Calculated properties

When MgZn₃S₂Te₂ (space group R3m, no. 160) is calculated with r2SCAN meta-GGA, the ΔE_f is -0.79 eV atom⁻¹.
When ilmenite-type zinc metatitanate (uniaxial [0001] strain of +2.25%, laterally clamped) is calculated with HSE06 hybrid DFT, the calculated band gap is 4.74 eV. As measured, unstrained ZnTiO3 (R-3) has a band gap of 3.1 eV.
When WPtS₂Se₂ (space group C2/m, no. 12) is calculated with rVV10, the cell volume per atom is 21.3 Å3/atom.
When Fe₂Co₃Pt (space group P4mm, no. 99) is calculated with EAM (force field) (remark: doubtful: it relaxed to a cell whose proportions differ from the given one's by over 8%), the cell volume per atom is 11.5 Å3/atom.